We ran r²SCAN on the (10-11) surface of Zn17CoW18N36 in P-3m1 (remark: perhaps lowered by a distortion) and found that its specific surface energy is 2.3 J/m².
When the (110) face of O8 Ti1 W2 in C2/c is calculated with r²SCAN, the specific surface energy is 0.3 J/m².
When the (112) surface of Pd3Cu3Ga2 in P-4m2 is calculated with r²SCAN, the specific surface energy is 1.3 J/m².
When the (001) face of La1 N1 Ru2 Si2 in I4/mmm is calculated with r²SCAN, the specific surface energy is 1.5 J/m².
When the (110) face of In8 Mg4 Sr1 in I4/mmm is calculated with r²SCAN, the specific surface energy is 0.6 J/m².
We ran r²SCAN on the (100) face of Ba15 Cu32 O32 Sr1 in I$\bar{4}$m2 and found that its specific surface energy is 0.7 J/m².
We ran r²SCAN on the (001) face of As1 Nb1 in I4$_1$md and found that its specific surface energy is 2.1 J/m².
When the (11$\bar{2}$2) face of B3 Pd7 in P6$_3$mc is calculated with RPBE, the specific surface energy is 1.2 J/m².
We ran r²SCAN on the (211) surface of Nb6OsPd in Pm-3 and found that its specific surface energy is 2.7 J/m².
When the (10$\bar{1}$0) face of Ba3 O9 Sb2 Sr1 in P6$_3$/m is calculated with r²SCAN, the specific surface energy is 1.0 J/m².
When the (102) face of Be1 O4 Zn3 in I$\bar{4}$2m is calculated with r²SCAN+rVV10, the specific surface energy is 1.4 J/m².
We ran r²SCAN on the (10-13) surface of YCuSn in P63mc and found that its specific surface energy is 1.3 J/m².
We ran r²SCAN+rVV10 on the (11$\bar{2}$0) face of Co1 Mg1 O1 S1 in P6$_3$mc and found that its specific surface energy is 0.9 J/m².
We ran r²SCAN on the (0001) face of Al1 Zn4 in R$\bar{3}$m and found that its specific surface energy is 0.6 J/m².
When the (211) surface of Ga4Sb3As in I-42m is calculated with r²SCAN+rVV10, the specific surface energy is 0.8 J/m².
When the (100) face of B1 YP is calculated with r²SCAN+rVV10, the specific surface energy is 1.0 J/m².
When the (061) face of Cr$_2$AlB$_2$ MAB phase is calculated with r²SCAN, the specific surface energy is 2.4 J/m².
We ran r²SCAN on the (001) face of Al5 Ge1 in Cmmm and found that its specific surface energy is 0.9 J/m².
When the (112) face of Cu2 Ge3 La2 in Cmcm is calculated with r²SCAN, the specific surface energy is 0.9 J/m².
When the (111) face of Ca2 O4 Sn1 in Pbam is calculated with r²SCAN, the specific surface energy is 1.1 J/m².
We ran r²SCAN on the (113) face of Ca1 Nb1 Pd6 in P4/mmm and found that its specific surface energy is 1.6 J/m².
We ran r²SCAN on the (51$\bar{1}$) face of As1 Ga8 Mg4 N15 Sn4 in Cm (remark: may be polar) and found that its specific surface energy is 1.5 J/m².
We ran r²SCAN on the (010) face of Co1 Ga1 Mn2 in Imm2 and found that its specific surface energy is 1.8 J/m².
We ran r²SCAN on the (101) face of paramelaconite (Cu$_4$O$_3$) (remark: may be polar) and found that its specific surface energy is 0.9 J/m².